Computed values

Q: What does DFT (PBEsol) give for zinc substituting for mercury (ZnHg) in stannite-type Cu2HgSnS4 (sublattice concentration 1/4)?
A: The calculated energy of the lowest unoccupied state relative to the highest occupied state is 0.000 eV.

Q: What does DFT (PBEsol) give for a neutral interstitial iron atom (Fe_i) in silica (SiO2) [P1, triclinic] (48 atoms/cell)?
A: The calculated energy of the lowest unoccupied state relative to the highest occupied state is 0.576 eV.

Q: What does r2SCAN meta-GGA give for tin substituting for antimony (SnSb) (site 4 of 6) in In5Ga2AsSb6 [Cm, monoclinic] (x_Sn = 8.33%)?
A: The calculated energy of the lowest unoccupied state relative to the highest occupied state is 0.000 eV.

Task: estimate the HSE06 hybrid DFT result for barium substituting for potassium (BaK) (next to 3 Bi and 6 K) in RbK2Bi [P-6m2, hexagonal] (sublattice concentration 1/12) (remark: doubtful: the moment doesn't fit the electron count, so bands are partly filled on this k-mesh).
Answer: calculated energy of the lowest unoccupied state relative to the highest occupied state 0.000 eV, total magnetization of the cell 0.750 Bohr magnetons and largest local spin magnetic moment μ_spin 0.106 Bohr magnetons

Q: What does HSE06 hybrid DFT give for Ga3Al5N4P4 [Pm, monoclinic]?
A: The calculated energy of the lowest unoccupied state relative to the highest occupied state is 0.561 eV.

Q: What does DFT (PBEsol) give for Si substituting for P (next to 1 Nb and 5 Ta) in TaNbP2 [Pc] (1 in 16)?
A: The calculated energy of the lowest unoccupied state relative to the highest occupied state is 0.000 eV.

Q: What does r2SCAN+D3(BJ) give for In2Ga5As2Sb5 [Imm2, orthorhombic]?
A: The calculated energy of the lowest unoccupied state relative to the highest occupied state is 0.000 eV.

Task: estimate the vdW-DF3-opt1 result for Rh12Bi6Te17Se [P1].
Answer: calculated energy of the lowest unoccupied state relative to the highest occupied state 0.000 eV

Task: estimate the HSE06 hybrid DFT result for bismuth substituting for arsenic (BiAs) in chalcopyrite cadmium tin arsenide (sublattice concentration 1/16).
Answer: calculated energy of the lowest unoccupied state relative to the highest occupied state 0.097 eV

Q: What does r2SCAN+D3(BJ) give for a neutral missing zirconium atom (VZr) in Hf2Zr2SnSe10 [P-3m1, trigonal] (45 atoms/cell) (remark: doubtful: the moment doesn't fit the electron count, so bands are partly filled on this k-mesh)?
A: The calculated energy of the lowest unoccupied state relative to the highest occupied state is 0.000 eV.

Q: What does optPBE-vdW give for carbon substituting for nitrogen (CN) (next to 4 Sc and 2 Y) in YSc2N3 [Pmmn, orthorhombic] (x_C = 4.17%) (remark: doubtful: the moment doesn't fit the electron count, so bands are partly filled on this k-mesh)?
A: The calculated energy of the lowest unoccupied state relative to the highest occupied state is 0.000 eV.

Task: estimate the DFT (PBEsol) result for antimony substituting for selenium (SbSe) (next to 1 As and 1 Se) in arsenic pentaselenide (As2Se5) [Fdd2, orthorhombic] (sublattice concentration 1/20).
Answer: calculated energy of the lowest unoccupied state relative to the highest occupied state 0.248 eV

Q: What does HSE06 hybrid DFT give for germanium substituting for gallium (GeGa) (site 1 of 3) in In3Ga3Al2Sb8 [Cm, monoclinic] (sublattice concentration 1/9)?
A: The calculated energy of the lowest unoccupied state relative to the highest occupied state is 0.000 eV.

Task: estimate the HSE06 hybrid DFT result for a neutral missing gallium atom (VGa) (site 2 of 3) in InGa3AsSb3 [Pmm2, orthorhombic] (32 atoms/cell).
Answer: calculated energy of the lowest unoccupied state relative to the highest occupied state 0.000 eV

Q: What does HSE06 hybrid DFT give for selenium substituting for tellurium (SeTe) (site 6 of 7) in CdHg6Te7 [Cm, monoclinic] (sublattice concentration 1/21)?
A: The calculated energy of the lowest unoccupied state relative to the highest occupied state is 0.025 eV.

Q: What does r2SCAN meta-GGA give for ruthenium substituting for tin (RuSn) in atokite (Pd3Sn) (sublattice concentration 1/8) (remark: doubtful: the moment doesn't fit the electron count, so bands are partly filled on this k-mesh)?
A: The calculated energy of the lowest unoccupied state relative to the highest occupied state is 0.000 eV.

Task: estimate the r2SCAN+rVV10 result for In5GaSb6 [Pmm2, orthorhombic].
Answer: calculated energy of the lowest unoccupied state relative to the highest occupied state 0.100 eV

Task: estimate the HSE06 hybrid DFT result for a neutral arsenic-on-gallium antisite defect (AsGa) (site 1 of 6) in InGa6P2As5 [Cm, monoclinic] (28 atoms/cell).
Answer: calculated energy of the lowest unoccupied state relative to the highest occupied state 0.497 eV

Q: What does HISS+SOC give for Cd4Hg4S5Te3 [Pm, monoclinic]?
A: The calculated energy of the lowest unoccupied state relative to the highest occupied state is 0.000 eV.

Q: What does HSE06 hybrid DFT give for Ba2OsHO6 [Cm, monoclinic] (remark: not the ground state)?
A: The calculated energy of the lowest unoccupied state relative to the highest occupied state is 1.426 eV and the largest local spin magnetic moment μ_spin is 0.449 Bohr magnetons.

Task: estimate the DFT-LDA result for a neutral Te interstitial in Mo4S7Te [Cm] (24-atom cell) (remark: doubtful: the cells may differ in a second way, such as a distortion that only some of them made, so their differences needn't come from the stated change).
Answer: calculated energy of the lowest unoccupied state relative to the highest occupied state 0.000 eV

Q: What does HSE06 hybrid DFT give for rhodium substituting for vanadium (Rh_V) in B-vanadium pentoxide (sublattice concentration 1/8)?
A: The calculated energy of the lowest unoccupied state relative to the highest occupied state is 1.188 eV, the total magnetization of the cell is 2 Bohr magnetons and the largest local spin magnetic moment μ_spin is 0.909 Bohr magnetons.

Q: What does rev-vdW-DF2 give for iron substituting for tin (FeSn) in a sheet of SnSeTe (sublattice concentration 1/8)?
A: The calculated energy of the lowest unoccupied state relative to the highest occupied state is 0.000 eV.

Q: What does DFT (PBEsol) give for In12Ga3SiN14 [I-4]?
A: The calculated energy of the lowest unoccupied state relative to the highest occupied state is 0.000 eV.